Task: estimate the DFT (r2SCAN) result for Si2Sn2Y5 (Cmce).
Answer: absorption of a small sphere in water (400 to 700 nm) 17 μm²/μm³ and absorption of a small sphere in water (700 to 1350 nm) 6.6 μm²/μm³

Task: estimate the DFT (r2SCAN) result for Pa4PuO10 (R-3m).
Answer: magnetisation 0.46 T and spin polarisation at Fermi level 93 %